DD-PBE0 on HSE06 geometries predicts that Ni on Y's site in cubic Y2O3 (space group Ia-3) (charge 0, spin 1/2, on the Y site with 6 O at a mean 2.28 Å, about Ci symmetry, nucleus: Ni with 4 O at 2.00 Å, part of the defect and with the most spin) (remark: transition-metal guests' couplings missed their lab check; much of the isotropic part may be the PAW potential's error; the orbital term is left out, and may be large) has a ⁶¹Ni isotropic hyperfine coupling constant a_iso of 5.92 MHz.